| formula | space group | functional | remark | energy of formation [eV/atom] |
|---|---|---|---|---|
| S2 Se4 Zr3 | P3m1, No. 156 | revTPSS | doubtful: it includes the strain energy of another functional's geometry | -1.47 |
| Si4 Ta1 Zr3 | Pm, No. 6 | DFT (PBEsol) | - | -0.88 |
| Pd5 Si1 | R32, No. 155 | r2SCAN meta-GGA | - | -0.26 |
| Mn3 Pb1 | Pm-3m, No. 221 | r²SCAN+rVV10 | not the ground state | 0.15 |